Simulation summary

Crystal, Space group, Theory, Remark, Highest optical phonon frequency at Γ [cm^-1]
SrFCl, P63/mmc, SevenNet-l3i5 (machine-learned potential), without LO-TO splitting, 288